Calculated properties

- intragranular diffusion of F in bulk Rh: r²SCAN (remark: this method missed its lab check) total activation energy for diffusion 2.46 eV
- self-diffusion in bulk W: GGA-PBEsol (remark: the same calculation in r2SCAN missed its lab check) total activation energy for diffusion 5.15 eV
- Ge grain-boundary diffusion in the (112̄2)[11̄00] symmetric tilt GB of HCP Ru: GGA-PBEsol (remark: the same calculation in r2SCAN missed its lab check) activation energy for diffusion along [11̄00] (including any defect formation energy) 4.11 eV, activation energy for diffusion along [112̄3̄] (including any defect formation energy) 3.75 eV, change in diffusion activation energy from bulk to boundary (direction of lowest activation energy) -0.99 eV, Ea,gb(min) − Ea,bulk + ΔE_seg -1.37 eV